Simulation summary

compound & space group & functional & calculated smallest direct gap [eV] & hole mass (harmonic mean over directions) [m_e] \\
\hline
BiAsTe₃ & Cm, no. 8 & HSE06+D3(BJ) & 0.516 & 0.165 \\
CaSnWO₆ & P312, no. 149 & DFT-HSE06 & 4.309 & 4.135 \\